First-principles data

Compound  Space group  Case  Functional  Result  experiment
ZnCdMg2O4(11-20) slab  #156  5.1 Å thick  GGA-PBE  mean nearest-neighbour distance 1.956 Å; separation of the film's two opposite outermost atomic planes 3.763 Å; shortest interatomic distance d_min 1.887 Å  -
CuMgP  #62  P_Cu^{0}, 24-atom supercell, referenced to the pure elements  GGA-PBEsol  ΔEf 2.44 eV  -
HfSiC2  P63mc  under +0.8% of biaxial strain in the (0001) plane (on the ordered crystal's own axes)  GGA-PBEsol  theoretical largest gap near EF 1.099 eV; theoretical HOMO-LUMO energy gap ΔEHL 1.099 eV  -
B2NP  #156  v_B^{0} (3-fold site), 36-atom supercell, referenced to the pure elements  PET-OMat-S (machine-learned potential)  ΔEf 0.72 eV  -
Cs2SiAs2  #72  Li_i^{0}, cell size N_atoms = 30  PBE+D3(BJ)  theoretical largest gap near EF 0.765 eV; theoretical HOMO-LUMO energy gap ΔEHL 0.000 eV  -
TiMgO3  #12  P_O (3-fold site), 1 in every 18 substituted  HSE03  theoretical largest gap near EF 1.894 eV; theoretical HOMO-LUMO energy gap ΔEHL 0.703 eV; M_tot per cell 1 Bohr magnetons; highest spin magnetic moment among all atomic sites 0.670 Bohr magnetons  undoped TiMgO3 (geikielite, R-3): band gap = 3.7 eV
CoCdF4(010) slab  #65  6.9 Å thick  RPBE  electron affinity χ 4.94 eV  -
Ta2BaO6(100) slab  #55  6.1 Å thick  GGA-PBEsol  mean nearest-neighbour distance 1.988 Å; separation of the film's two opposite outermost atomic planes 5.326 Å; shortest interatomic distance d_min 1.831 Å  -